Formula; System; Method; Remark; Result
O-site C near the a-HfO2/a-InGa3Zn2O8 interface; 6.8 Å into the amorphous InGa3Zn2O8 from interface 2; HSE06; "one site in one model; one charge is only metastable; includes a wider rearrangement of the stack; this method missed its lab check"; thermodynamic charge-state transition energy (+2/+1) measured from the valence band top of amorphous InGa3Zn2O8 3.96 eV
Al-site In near the a-Al2O3/a-InGa3Zn2O8 interface; 0.0 Å into the amorphous InGa3Zn2O8 from interface 2, at a site bonded to 4 O; TASK; "one site in one model; one charge is only metastable; the glass itself may hold the carrier; involves a charge at which the stack's own anions bond to each other; not converged with the cell's size; the same calculation in HSE06 missed its lab check"; "thermodynamic charge-state transition energy (+2/+1) measured from the valence band top of amorphous InGa3Zn2O8 -0.25 eV; thermodynamic charge-state transition energy (+2/0) measured from the valence band top of amorphous InGa3Zn2O8 -0.04 eV"